DFT results

NiAs-type TiS, +1.5% equibiaxial strain in (0001); PET-OMAD-S (machine-learned potential); wavenumber of the lowest-lying optical phonon at the Brillouin zone centre (negative if imaginary): 233.9 1/cm
In2GaTlSb4 (Pm); PET-OMat-S (machine-learned potential); wavenumber of the lowest-lying optical phonon at the Brillouin zone centre (negative if imaginary): 25.38 1/cm
NaLaHf2O6 (P4/mmm); SevenNet-l3i5 (machine-learned potential); wavenumber of the lowest-lying optical phonon at the Brillouin zone centre (negative if imaginary): -84.08 1/cm
TaW5Mo2 (Pm); MACE-MPA-0 (machine-learned potential); wavenumber of the lowest-lying optical phonon at the Brillouin zone centre (negative if imaginary): 88.38 1/cm